Simulation summary

With binary-encounter-Bethe (BEB) theory on Hartree-Fock orbitals with an ωB97M-V threshold, we obtain for gaseous InMe(NHtBu) (name: (tert-butylamido)(methyl)indium) (remark: not checked against measurements) a total electron impact ionisation cross-section at 50 eV of 19.0 Å², a total electron impact ionisation cross-section at 70 eV of 20.1 Å², a total electron impact ionisation cross-section at 100 eV of 19.7 Å², a total electron impact ionisation cross-section at 200 eV of 15.7 Å², a total electron impact ionisation cross-section at 500 eV of 9.37 Å² and a total electron impact ionisation cross-section at 1000 eV of 5.73 Å².
Calculations on In-doped α-PbO2-type TiO2 (2 In_Ti + 1 V_O per 12 f.u.) (lowest in energy of the arrangements tried, cell shape and volume relaxed) with r2SCAN+rVV10 (remark: this method missed its lab check; the rutile cell can't hold a distortion that may lower it; these methods wrongly put other TiO2 phases below rutile; the α-PbO2-type cell's phonons weren't tested) yield a relative phase energy E − E(rutile) of -30.1 meV per formula unit.
Calculations on HfCl4 adsorbed on a full inhibitor layer of butanethiol (bound by BuSH → C4H9* + S* + ½ H2; 2.7 per nm²), less one molecule per cell, on clean (110) surface of tungsten (1.48 nm² surface unit cell, gas-phase pressure of 10 Pa) with transition-state theory on rev-vdW-DF2//r2SCAN+rVV10 (remark: not checked against measurements; with estimated vibrations) yield a log10 of the equilibrium fractional coverage of the molecular (non-dissociated) precursor state at 250 °C, ignoring its reactions of 0.0.
Calculations on the etch reaction GaF3(s) + CH4(g) → GaF2(CH3)(g) + HF(g) of periodic bulk crystal of GaF3 (space group R-3c) with r2SCAN+rVV10 yield an overall reaction energy per atom removed of 3.48 eV.
With harmonic transition-state theory on rev-vdW-DF2, we obtain for the reaction Ru(Me-amd)* + O* → Ru(CH3NC(CH3)NCH2)* + OH* on Ru(0001) (Me-amd: N,N'-dimethylacetamidinate) (remark: this method missed its lab check on barriers; the barrier may be too low, as DFT didn't follow the whole path) a log10 of the forward rate coefficient in s⁻¹ per surface site at 200 °C, for unit coverages of the reactants of -1.7, a log10 of the forward rate coefficient in s⁻¹ per surface site at 300 °C, for unit coverages of the reactants of 1.2, a log10 of the forward rate coefficient in s⁻¹ per surface site at 400 °C, for unit coverages of the reactants of 3.2 and a log10 of the site-normalized backward rate constant in s⁻¹ at unit coverages, 300 °C of 2.3.
With rev-vdW-DF2//r2SCAN+rVV10, we obtain for the reaction [C2H5O]* + RuCp2 → C5H5* + [C2H5O]Ru(C5H5) (RuCp2 = bis(cyclopentadienyl)ruthenium) at a full inhibitor layer of ethanol (bound by EtOH → C2H5O* + ½ H2; 4.7 per nm²), less one molecule per cell, on clean (111) surface of copper (lateral cell area: 1.48 nm²) (remark: not checked against measurements) an overall energy change of reaction from isolated reactants to isolated products of 1.97 eV.
Calculations on a single gas-phase pair of neutral Mg and La atoms (zero of energy at infinitely separated atoms, lowest electronic state obtained) with scalar-relativistic ωB97M-V (remark: not checked against measurements) yield a pair potential V(r) at r = 1.2 Å of 63.61 eV, a pair potential V(r) at r = 1.3 Å of 46.37 eV, a pair potential V(r) at r = 1.4 Å of 33.25 eV, a pair potential V(r) at r = 1.5 Å of 23.73 eV, a pair potential V(r) at r = 1.6 Å of 16.83 eV and a pair potential V(r) at r = 1.8 Å of 8.690 eV.
Calculations on V at the Cu(111)/β-Si3N4(0001) coincidence interface (0.50 nm² of interface per solute atom, surface cell ratio 9:1, relative rotation 0°, residual Si3N4 strain -0.3% / -0.3%) with r²SCAN (remark: not checked against measurements; an idealized interface, with no sites tried inside the Si3N4) yield an E_seg at the most favorable segregation site, relative to a substitutional site in bulk Cu (negative if bound) of -0.75 eV.
With r²SCAN, we obtain for an O atom (bonded to 3 In and 1 Zn at 2.02 to 2.35 Å) in amorphous In-Ga-Zn oxide (In:Ga:Zn = 2:2:1) (defect-free, quenched sample 2) (remark: such values missed their lab check; a learned potential made the glass) a C_Q(¹⁷O) of -2.36 MHz and a quadrupole asymmetry parameter η of 0.85.
With ωB97M-V//ωB97X-D3(BJ), we obtain for the gas-phase dissociative electron attachment e⁻ + Zr(OiPr)3 → Zr(OiPr)2 + OiPr⁻ (remark: not checked against measurements; a ground state's spin is unsure; spin-contaminated) an E_th (thermochemical, 0 K) of 3.46 eV.
With r²SCAN, we obtain for Be17Nb2 (space group R-3m) (r2SCAN-relaxed structure) a product of bulk resistivity and electron mean free path for current along a, with constant mean free path of 15.7 ×10⁻¹⁶ Ω m², a resistivity–mean free path product for transport along c, constant-λ approximation of 14.1 ×10⁻¹⁶ Ω m² and a resistivity scaling figure of merit ρλ (constant-λ approximation, from orientation-averaged σ) of 15.1 ×10⁻¹⁶ Ω m².
With LAK on r2SCAN geometries, we obtain for an O atom (bonded to 3 In; 3.03 Å from the defect) at interstitial H (charge -1; as H on metal; nearest metals Zn at 1.6 Å, In at 2.1 Å, In at 2.9 Å, In at 3.0 Å and In at 3.1 Å) in amorphous InGaZnO_x (In/Ga/Zn molar ratio 4/2/3) (remark: such values missed their lab check; a learned potential made the glass; usually not the lowest form at this charge) a C_Q(¹⁷O) of 3.20 MHz.
Calculations on interstitial Cl (Cl(i)) in nickel monosilicide (space group Pnma) with GGA-PBEsol (remark: not checked against measurements; a host atom left its site as it relaxed) yield a formation energy relative to the most stable Cl site in the extreme Ni-rich limit, where a native defect has zero formation energy of 3.56 eV, a formation energy relative to the most stable Cl site in the extreme Si-rich limit, where a native defect has zero formation energy of 2.00 eV and a ΔE_f relative to the most stable Cl site (midpoint chemical potentials) of 2.53 eV.
With r2SCAN+rVV10, we obtain for Ca-substituted perovskite SrTiO3 (4 Ca on Sr sites per 8 formula units) (one quasi-random cell, (001) film clamped to the lattice of SrVO3, space group Pm) (remark: not checked against measurements; for one orientation of the dopants) a mean Sr–X distance (X = bonded atom) of 2.654 Å, a d_min of Sr bonds of 2.461 Å, an effective co-ordination number of strontium of 10.1, a maximum deviation of strontium from its ideal crystallographic position of 0.12 Å, a mean Ca–X distance (X = bonded atom) of 2.519 Å and a d_min of Ca bonds of 2.309 Å.
Calculations on interstitial H near the a-HfO2/a-InGa3Zn2O8 interface (z = 3.4 Å into a-HfO2 (z = 0 at interface 2), nearest bonded atoms 1 O at q = +1 and 2 Hf at q = -1) with HISS (remark: one site in one model; one charge is only metastable; the same calculation in HSE06 missed its lab check) yield a (+1/0) charge transition level above the a-InGa3Zn2O8 VBM of 5.93 eV and a (+1/-1) charge transition level above the a-InGa3Zn2O8 VBM of 4.25 eV.
Calculations on the gas-phase electron–TiOBr2 collision process yielding the TiOBr⁺ fragment ion, a neutral Br atom and 2 free electrons with ωB97M-V//ωB97X-D3(BJ) (remark: not checked against measurements) yield an E_th (thermochemical, 0 K) of 11.76 eV.
Calculations on the SnH2(NH2) + H⁺ + 2e⁻ channel in the electron ionization of gas-phase SnH3(NH2) with CCSD(T)//ωB97X-D3(BJ) (remark: not checked against measurements) yield an E_th (thermochemical, 0 K) of 16.72 eV.
With r²SCAN, we obtain for an O atom (bonded to 1 Ga and 2 Zn; to 1 Ga and 3 Zn without the defect; 1.59 Å from the defect) at interstitial H (charge +1; as a hydroxyl; nearest metals Zn at 2.5 Å, In at 2.5 Å, Ga at 2.6 Å, Zn at 2.7 Å and Zn at 3.0 Å) in amorphous In-Ga-Zn oxide (In:Ga:Zn = 5:1:6) (remark: such values missed their lab check; a learned potential made the glass; includes a lasting rearrangement of the glass) a C_Q(¹⁷O) of 2.58 MHz and a quadrupole asymmetry parameter η of 0.71.
Calculations on an In atom (bonded to 6 O; 2.98 Å from the defect) at an O vacancy holding two H (charge +2; as one H on metal and a hydroxyl; the missing O was bonded to 2 Ga and 1 Zn; nearest metals Ga at 1.9 Å, Ga at 2.0 Å, Zn at 2.9 Å, Ga at 3.3 Å and Ga at 3.3 Å) in amorphous In-Ga-Zn oxide (In:Ga:Zn = 1:3:2) with r²SCAN (remark: not checked against measurements; a learned potential made the glass; without the cell's charged background, about 0.2 eV higher per unit of positive charge; with the core hole its sign may differ) yield an initial-state contribution to the In 1s binding energy shift from the average over In atoms in the defect-free film of 0.76 eV and an In 1s binding energy shift in the initial-state approximation, relative to the same atom without the defect of 0.22 eV.
Calculations on a Zn atom (bonded to 4 O; 3.60 Å from the defect) at interstitial H (charge -1; as a hydroxyl; nearest metals Zn at 2.4 Å, Zn at 2.5 Å, In at 2.7 Å, In at 2.8 Å and Ga at 3.2 Å) in a-InGaZnO4 (cooling rate 270 K/ps) with HSE06 on r2SCAN geometries (remark: such values missed their lab check; a learned potential made the glass; metals trap two of the electrons, and in HSE06 such forms are almost never as stable as charge +1) yield a QCC C_Q for Zn-67 of -31.3 MHz.
With ωB97M-V//ωB97X-D3(BJ), we obtain for gas-phase bond cleavage in ZnH(NH2)⁻ yielding Zn(NH2) + H⁻ (remark: not checked against measurements; more diffuse functions might bind the anion more; the ion is at best metastable) a ΔE of dissociation at 0 K of 2.33 eV.
Calculations on Ag_2 on TiN(111):O, with O in all sites of the next N layer (putative global minimum, unreacted with the surface) with GGA-PBEsol (remark: the same calculation in r2SCAN+rVV10 missed its lab check; an idealized termination) yield a binding energy per atom relative to isolated adatoms (positive = bound) of 0.14 eV, an E_(N−1) + E_1 − E_N (adsorbed clusters and isolated adatom) of 0.28 eV, an energy per atom above the bulk-metal reference of 1.84 eV and an average energy per atom needed to remove all atoms of the cluster from the surface to vacuum as free atoms of 1.24 eV.
Calculations on a single gas-phase pair of neutral He and Y atoms (b = 0 trajectory on the lowest electronic state found, as a function of relative translational energy) with scalar-relativistic CCSD(T) (remark: not checked against measurements) yield a turning-point distance for a collision energy of 1 eV of 1.840 Å, a turning-point distance for a collision energy of 3 eV of 1.528 Å, a turning-point distance for a collision energy of 10 eV of 1.223 Å, a turning-point distance for a collision energy of 30 eV of 0.934 Å, a turning-point distance for a collision energy of 100 eV of 0.646 Å and a turning-point distance for a collision energy of 300 eV of 0.4394 Å.
With r2SCAN on HSE06 geometries, we obtain for N on O's site in alpha-Al2O3 (space group R-3c) (charge 0, spin 1/2, about C2 symmetry, nucleus: Al with 5 O at 1.84 to 2.02 Å and 1 N at 2.02 Å, 2.02 Å from the atom with the most spin, mean of 2 alike) a Voronoi spin population of the atom of 0.011 electrons.
Calculations on wurtzite GaN doped with 33.3% Sc on the cation sites ((0001)-oriented film at +2% biaxial strain, single Ga32Sc16N48 special quasirandom structure) with DFT-LDA (remark: not checked against measurements) yield a lattice parameter a of 3.335 Å and a c lattice parameter of 5.018 Å.
Calculations on gaseous Se(OH)2 (name: dihydroxoselenium) with B2GP-PLYP-D3(BJ)//ωB97X-D3(BJ) (remark: not checked against measurements) yield an ionisation energy (vertical) of 9.14 eV, an adiabatic ionization energy of 8.73 eV, an EA_adiab of 0.73 eV and a vertical detachment energy of the anion of 2.64 eV.
With r2SCAN+rVV10, we obtain for the reaction benzotriazole → C6H4N3* + H* (by N-H scission, opening one of the surface's Si-O bonds) on amorphous SiO2 with 4.1 OH per nm² (1.45 nm² cell) (remark: this method missed its lab check on barriers; one patch of a glass that a learned potential made; the slab has a lower form) an activation barrier from the adsorbed state of 1.85 eV and a transition-state energy referenced to the reactants at infinite separation of 0.41 eV.
With BEEF-vdW on rescaled rev-vdW-DF2 geometries, we obtain for Pt in place of one Si atom in the top plane of the Si-terminated MnP-type RhSi(011) surface (b < a < c setting) (remark: the same calculation in rev-vdW-DF2 missed its lab check on pure metals) a Pt_Si defect formation energy with chemical potentials from solid Pt and solid Si of 1.72 eV and an energy change on moving the impurity to this site from an equivalent site 4.2 Å below the surface of -1.18 eV.
Calculations on the reaction SiCl2(g) → SiCl2* (addition to dangling bonds; the Si atom bridges the two sites) at two neighbouring atoms of a step's edge (bare C and bare C) on otherwise H-covered 4H-SiC(0001) with bilayer steps (2.62 nm² cell) with r2SCAN+rVV10 (remark: not checked against measurements; other bonds change too) yield an E(product) − E(separated reactants) of -2.60 eV.
With scalar-relativistic CCSD(T), we obtain for a single gas-phase pair of neutral Al and Se atoms (b = 0 trajectory on the lowest electronic state found, as a function of relative translational energy) (remark: not checked against measurements) a turning-point distance for a collision energy of 1000 eV of 0.4816 Å and a turning-point distance for a collision energy of 3000 eV of 0.3173 Å.
With r²SCAN, we obtain for polar orthorhombic (Pca21) HfO2 with Ce on 6.25% of the cation sites, with the dopants filling adjacent cation planes in turn, normal to the polar phase's b axis (stress-free, Hf30Ce2O64 cell) an average low-frequency dielectric constant at constant strain of 22.9, a static k value along the long a-axis at fixed strain of 20.2, a static dielectric constant along b at fixed strain of 24.8 and a static k value along the polar c axis at fixed strain of 23.8.
Calculations on the gas-phase ion-pair formation e⁻ + SeCl(NMe2) → SeCl⁻ + NMe2⁺ + e⁻ with ωB97M-V//ωB97X-D3(BJ) (remark: not checked against measurements; a ground state's spin is unsure; the ion is taken intact, though it has a lower isomer) yield an E_th (thermochemical, 0 K) of 8.72 eV.